## monoclinic ZrO2 (space group P21/c), Cu on Zr's site, net spin 1 μB at charge 0 and 0 μB at charge -1
HSE results
remark: the spin is unsure; a lower electronic state was found; the host also self-traps holes; from an extrapolated curve; such barriers missed their lab check, and real ones can be far lower
classical hole capture barrier at charge -1 from the configuration coordinate diagram: 0.01 eV
Marcus-theory energy barrier to hole capture, initial charge -1: 0.02 eV

## monoclinic hafnia, complex formed by a silicon atom occupying a hafnium lattice site and a tungsten atom occupying a hafnium lattice site, spin state with total moment 0 μB for defect charge +2 and 1 μB for defect charge +1
HISS results
remark: the host also self-traps holes; such barriers missed their lab check, and real ones can be far lower
classical hole capture barrier at charge +1 from the configuration coordinate diagram: 1.79 eV
Marcus-theory energy barrier to hole capture, initial charge +1: 1.59 eV

## 4H-SiC (space group P63mc), interstitial O, net spin 1 μB at charge -1 and 0 μB at charge -2, in a metastable form at charge -1
r²SCAN results
remark: one charge is never the lowest (negative U); from an extrapolated curve; such barriers missed their lab check, and real ones can be far lower
classical hole capture barrier at charge -2 from the configuration coordinate diagram: 0.02 eV

## alpha-quartz silicon dioxide, complex formed by a phosphorus atom occupying a silicon lattice site and a phosphorus atom occupying a silicon lattice site, spin state with total moment 1 μB for defect charge +1 and 0 μB for defect charge 0
HISS results
remark: one charge is never the lowest (negative U); one vibration describes it poorly; such barriers missed their lab check, and real ones can be far lower
classical barrier to electron trapping by the defect in charge state +1, from configuration-coordinate curves: 0.45 eV
Marcus electron-capture barrier, q = +1: 0.46 eV
classical hole capture barrier at charge 0 from the configuration coordinate diagram: 1.18 eV
Marcus-theory energy barrier to hole capture, initial charge 0: 0.40 eV

## diamond cubic Si (space group Fd-3m), Au on Si's site next to Ge on Si's site, net spin 3 μB at charge 0 and 2 μB at charge -1, in a metastable form at charge -1
DD-r²SCAN results
remark: the spin is unsure; the pair isn't bound at some charges; from an extrapolated curve; such barriers missed their lab check, and real ones can be far lower
classical barrier to electron trapping by the defect in charge state 0, from configuration-coordinate curves: 0.12 eV
classical hole capture barrier at charge -1 from the configuration coordinate diagram: 0.72 eV

## HfZrO4 (HZO) (space group Pc, no. 7), iron atom occupying a hafnium lattice site, spin state with total moment 5 μB for defect charge +1 and 6 μB for defect charge 0
r²SCAN results
remark: the same atoms are lower as another defect; the spin is unsure; a lower electronic state was found; such barriers missed their lab check, and real ones can be far lower
classical barrier to electron trapping by the defect in charge state +1, from configuration-coordinate curves: 1.56 eV